Calculated properties

Within PET-MAD-S 1.6 (machine-learned potential), Tl3BiS4 (space group I4/mmm) is found to have a formation energy of -0.39 eV per atom. Hf3NbN4 (space group Pmmm) was studied in r²SCAN, where its formation energy equals -1.71 eV per atom. Within r²SCAN, Cu2MgSiS4 (space group Pc) is found to have a formation energy of -0.86 eV per atom. Within PET-OMat-S (machine-learned potential), Ge2Si7C (space group R3m) is found to have a formation energy of 0.21 eV per atom. Within r²SCAN+rVV10, Cd4BeSe2Te3 (space group Imm2) is found to have a formation energy of -0.55 eV per atom. Within MACE-MPA-0 (machine-learned potential), ordered PbS0.5Se0.25Te0.25 (space group R3m) is found to have a formation energy of -0.51 eV per atom. ordered Hf0.5Ti0.5Al3 (space group P4/mmm) was studied in HSE (remark: doubtful: it includes the strain energy of another functional's geometry), where its formation energy equals -0.41 eV per atom. Within optB88-vdW, ScSb3Se2Te4 (space group Pm) (remark: doubtful: it includes the strain energy of another functional's geometry) is found to have a formation energy of -0.50 eV per atom. Ga2AlBAs4 (space group P-42m) was studied in HSE, where its formation energy equals -0.30 eV per atom. LaCu2Si (space group R-3m) was studied in MACE-MPA-0 (machine-learned potential), where its formation energy equals -0.41 eV per atom. Au6In (space group P4/mmm) was studied in GGA-PBEsol, where its formation energy equals 0.01 eV per atom. TaTiC (space group P31m) was studied in r²SCAN, where its formation energy equals -0.68 eV per atom. Within PET-OMat-S (machine-learned potential), LaCu2Al (space group P6_3/mmc) is found to have a formation energy of -0.34 eV per atom. Within r²SCAN, Ag4CuSi (space group P4/mmm) is found to have a formation energy of 0.31 eV per atom. Ag2SiSe3 (space group P2_1/c) was studied in LDA (remark: doubtful: it includes the strain energy of another functional's geometry), where its formation energy equals -0.20 eV per atom. Within WC, LaTa2Ir2 (space group I4/mmm) is found to have a formation energy of -0.56 eV per atom. TiSi2C3 (space group Imm2) was studied in HSE, where its formation energy equals -0.18 eV per atom. In3PAs2 (space group P3m1) was studied in HSE (remark: doubtful: it includes the strain energy of another functional's geometry), where its formation energy equals -0.35 eV per atom. Within r²SCAN, CaMgAl (space group P-62m) is found to have a formation energy of -0.18 eV per atom. Within HSE, LuAuOS (space group Cmme) is found to have a formation energy of -1.97 eV per atom. KGaTe2 (space group I4/mcm) was studied in GGA-PBEsol, where its formation energy equals -0.67 eV per atom. Within MACE-MPA-0+D3(BJ) (machine-learned potential), ScYTa2O8 (space group P2) is found to have a formation energy of -3.43 eV per atom. Within HSE, Zr3AlC (space group Pm-3m) (remark: doubtful: it includes the strain energy of another functional's geometry) is found to have a formation energy of -0.64 eV per atom. Within SevenNet-l3i5 (machine-learned potential), Zr6AuGa (space group Pm-3) is found to have a formation energy of -0.30 eV per atom.